Crystal; Case; Method; Remark; ΔEa,app (covered − clean), with gas-phase reference states [eV]
CH3CH(CH3)OH(ads) → CH3CH(CH2)OH(ads) + H(ads) on acetylacetonate-covered Ru(0001) (2.5 ligands/nm²); 1.59 nm² cell, acac: acetylacetonate; optB88-vdW//rev-vdW-DF2; "the same calculation in rev-vdW-DF2 missed its lab check on clean surfaces' barriers; the clean surface's cell may differ in width"; 0.12
H loss from adsorbed CH3OH to give CH3O* and H* on Ir(111) after preadsorption of 1.9 C5H5 per nm²; 1.61 nm² cell; rev-vdW-DF2; "this method missed its lab check on clean surfaces' barriers; the layer has a lower arrangement that the search missed; it binds differently on the clean surface; the clean surface's cell may differ in width"; 0.06
Rh(CH2CHCH2)(CO)2* → Rh(CH2CHCH)(CO)2* + H* on Rh(211) precovered with 7.5 NH/nm²; 1.07 nm² cell; rev-vdW-DF2; "this method missed its lab check on clean surfaces' barriers; the layer rearranges into a higher form than its reference, and a lower one may exist; it binds differently on the clean surface"; 2.80
reaction Mo(N(CH3)2)4* + O* → Mo(CH3NCH2)(N(CH3)2)3* + OH* on Mo(321) precovered with 10.8 O per nm²; 1.67 nm² cell; RPBE//rev-vdW-DF2; "the layer rearranges into a higher form than its reference, and a lower one may exist; the clean surface's cell may differ in width"; 2.48